| Crystal | Space group | Case | Theory | Remark | Result |
|---|---|---|---|---|---|
| Ti5O4 | I4/m | (130) surface | RPBE | on (130), with the saddle 1.62 eV below the gas | activation barrier E_a for dissociating gaseous N2 on the surface, calculated with the RPBE functional 0.00 eV |
| CeTh3Fe4Si4 | P4mm | (001) surface | RPBE | on the Th side of (001), next to Th | activation barrier E_a for dissociating gaseous N2 on the surface, calculated with the RPBE functional 0.37 eV |
| La2OsPtAl2 (011) | Pmc2_1 | - | RPBE | on the LaOs side of (011), next to La and Os | activation barrier E_a for dissociating gaseous N2 on the surface, calculated with the RPBE functional 0.41 eV; RPBE activation energy for N2* dissociation 1.14 eV; RPBE transition-state energy for N2 dissociation 0.41 eV; RPBE dissociative adsorption energy of N2 (adjacent fragments) -0.80 eV |
| LaCoAl2 (010) | Cmcm | - | RPBE | on (010), next to La | activation barrier E_a for dissociating gaseous N2 on the surface, calculated with the RPBE functional 0.07 eV |